Within r2SCAN+rVV10, TeAsI (P3m1) is found to have a volume of 32.0 Å³ per atom.

Within HSE06, BaAgBr6 (R-3m) is found to have a volume of 32.5 Å³ per atom.

Ag2Cu2Sn (I4mm) was studied in MACE-MPA-0 (machine-learned potential), where its volume equals 16.9 Å³ per atom.

BaTa2O6 (P4/mmm) was studied in r2SCAN, where its volume equals 14.1 Å³ per atom.

Within r2SCAN, Cu2ZnSiS3Te (Cm) is found to have a lowest optical phonon at the zone centre (negative if imaginary) of 73.30 cm⁻¹.

Within r2SCAN, CoIn2 (P4/mmm) is found to have a resistivity times mean free path, ρλ (in the basal plane) of 8.960 10⁻¹⁶ Ω m² and a resistivity times mean free path, ρλ (along c) of 18.84 10⁻¹⁶ Ω m².

LaYPd2 (Amm2) was studied in PBEsol (remark: without LO-TO splitting), where its highest zone-center phonon frequency equals 150 cm⁻¹.

Within SevenNet-l3i5 (machine-learned potential), KYO2 (P63/mmc) is found to have a formation energy of -2.75 eV per atom.